Simulation summary

1. bare monoclinic HfO2(001), O atom (bonded to C, and to Hf of the surface) of intact adsorbed HCOOH, coverage 0.95 per nm²: HSE06 ΔSCF on r²SCAN+rVV10 geometries (remark: its lab check passed, but had no case like this; the surface is metastable, as it has a lower form; at best metastable, as a reacted form is lower; a bond of the surface opens) core-level O 1s binding energy (from the vacuum level of the adsorbate-free surface, calibrated to one measured line) 537.39 eV, core-level O 1s binding-energy shift (relative to the substrate's own line) 1.34 eV